First-principles data

Q: What does rev-vdW-DF2 give for AlH(CH3)2* on Al-terminated Al3Ta(110) precovered by CH3O* at 8.6 nm⁻² (surface cell area 1.4 nm²) (remark: the surface itself rearranges; the layer rearranges into a higher form than its reference, and a lower one may exist; an adsorbed state may be short-lived; the layer has a lower arrangement that the search missed)?
A: The closest H(ads)–Al(surf) contact is 1.85 angstrom, the longest Al-C bond length in the adsorbate is 1.99 angstrom and the intra-adsorbate Al–H bond length is 1.66 angstrom.